Simulation summary

Within r²SCAN+D3(BJ), MgHg₂Te₃ (magnesium mercury telluride) (No. 9) is found to have a ΔHf of -0.45 eV atom⁻¹.
Within r2SCAN, Li₆Sn₂SiF₁₈ (No. 143) is found to have a ΔHf of -3.10 eV atom⁻¹.
Within MACE-MPA-0 (machine-learned potential), Sr₃Sn₂O₇ (strontium tin oxide) (No. 63) is found to have a ΔHf of -2.47 eV atom⁻¹.
Within TPSS, Ag₂Al₆As₃PTe₄ (No. 42) (remark: doubtful: it includes the strain energy of another functional's geometry) is found to have a ΔHf of -0.38 eV atom⁻¹.
Within r2SCAN, Nb₂TiSnS₄Se₄ (No. 12) (remark: doubtful: it includes the strain energy of another functional's geometry) is found to have a ΔHf of -0.96 eV atom⁻¹.
Zr₃Ta₃SiGe₂ (No. 174) was studied in PET-OMAD-S (machine-learned potential), where its ΔHf equals -0.63 eV atom⁻¹.
Within PET-OMAD-S (machine-learned potential), LaPd2Ga2 (P4/nmm) (remark: doubtful: it relaxed to a cell whose proportions differ from the given one's by over 8%) is found to have a ΔHf of -0.81 eV atom⁻¹.
ordered BeGe₀.₅Si₀.₅P₂ (No. 82) was studied in vdW-DF-cx (remark: doubtful: it includes the strain energy of another functional's geometry), where its ΔHf equals -0.35 eV atom⁻¹.